Computed values

Compound; System; Functional; Remark; Result
polar Pca2₁ phase of HfO2 with 6.25 cat.% Ti; (001) film, -1% biaxial strain, one Hf30Ti2O64 SQS; DFT (LDA); not checked against measurements; "mean strain-clamped static permittivity, electronic plus ionic 21.9; static dielectric constant perpendicular to the film plane at constant strain 21.7; direction-averaged optical permittivity 5.32; clamped static relative permittivity along a (long axis) 19.7; static dielectric constant along b at fixed strain 24.2; static k value along the polar c axis at fixed strain 21.7"
vacancy-compensated Sr-doped Pca2₁ HfO2, Sr on 3.12% of cation sites and vacancies on 1.56% of O sites; (001) film, +2% biaxial strain, one Hf31SrO63 SQS; r2SCAN+rVV10; not checked against measurements; "mean strain-clamped static permittivity, electronic plus ionic 23.6; static dielectric constant perpendicular to the film plane at constant strain 24.3; direction-averaged optical permittivity 4.66; clamped static relative permittivity along a (long axis) 20.4; static dielectric constant along b at fixed strain 26.0; static k value along the polar c axis at fixed strain 24.3"
polar orthorhombic (Pca2_1) ZrO2, Y on 12.5% of cation sites, Ge on 6.25% of cation sites, compensating O vacancies on 3.12% of O sites; zero stress, one Zr26Y4Ge2O62 special quasirandom structure (SQS); DFT-r2SCAN; the polar phase is strongly distorted; "mean strain-clamped static permittivity, electronic plus ionic 29.7; clamped static relative permittivity along a (long axis) 21.8; static dielectric constant along b at fixed strain 27.6; static k value along the polar c axis at fixed strain 39.8"
tetragonal (P42/nmc) HfO2 co-doped with 6.25 at.% Mg and 12.5 at.% Ta (cation basis); zero stress, one Hf26Ta4Mg2O64 special quasirandom structure (SQS); DFT-HSE06; "the same calculation in r2SCAN+rVV10 missed its lab check; the tetragonal cell is distorted, and is tetragonal only on average; functionals disagree widely"; "mean strain-clamped static permittivity, electronic plus ionic 27.4; lowest principal low-frequency permittivity at constant strain, electronic plus ionic 19.0; middle principal static relative permittivity at fixed strain 30.1; maximum principal static dielectric constant, strain-clamped 33.1"
polar orthorhombic (Pca21) ZrO2 with In on 12.5% of the cation sites and Ta on 12.5% of the cation sites; stress-free, one quasi-random Zr24In4Ta4O64 cell; DFT-PBEsol; -; "mean strain-clamped static permittivity, electronic plus ionic 26.7; clamped static relative permittivity along a (long axis) 23.0; static dielectric constant along b at fixed strain 29.3; static k value along the polar c axis at fixed strain 27.7"
tetragonal (P42/nmc) HfO2 with Cr on 18.8% of the cation sites and compensating vacancies on 4.69% of the O sites; stress-free, one quasi-random Hf26Cr6O61 cell; DFT (LDA); "the same calculation in r2SCAN+rVV10 missed its lab check; the tetragonal cell is distorted, and is tetragonal only on average"; "mean strain-clamped static permittivity, electronic plus ionic 30.3; lowest principal low-frequency permittivity at constant strain, electronic plus ionic 19.1; middle principal static relative permittivity at fixed strain 30.6; maximum principal static dielectric constant, strain-clamped 41.1"
P42/nmc tetragonal Hf0.5Zr0.5O2 containing 3.12% carbon on the metal sites; zero stress, one Zr16Hf15CO64 special quasirandom structure (SQS); DFT-PBEsol; "the same calculation in r2SCAN+rVV10 missed its lab check; the tetragonal cell is distorted, and is tetragonal only on average"; "mean strain-clamped static permittivity, electronic plus ionic 36.0; lowest principal low-frequency permittivity at constant strain, electronic plus ionic 21.7; middle principal static relative permittivity at fixed strain 38.7; maximum principal static dielectric constant, strain-clamped 47.5"
polar orthorhombic (Pca21) ZrO2 with Tb on 6.25% of the cation sites and compensating vacancies on 1.56% of the O sites; stress-free, one quasi-random Zr30Tb2O63 cell; DFT-r2SCAN; -; "mean strain-clamped static permittivity, electronic plus ionic 26.9; clamped static relative permittivity along a (long axis) 21.7; static dielectric constant along b at fixed strain 27.8; static k value along the polar c axis at fixed strain 31.2"